| Compound | Space group | Case | Method | Highest long-lived on-site d-electron moment in the paramagnetic (PM) phase [μ_B] | Largest instantaneous d-shell moment m_inst [μ_B] | Quasiparticle mass enhancement 1/Z |
|---|---|---|---|---|---|---|
| WNbC₂ | Amm2 | on the lattice of WMoC2 | PBEsol+DMFT | 0.107 | 1.656 | 1.051 |
| TiVB4 | P6/mmm | 1 + 1 superlattice | PBEsol+DMFT | 0.146 | 1.771 | 1.159 |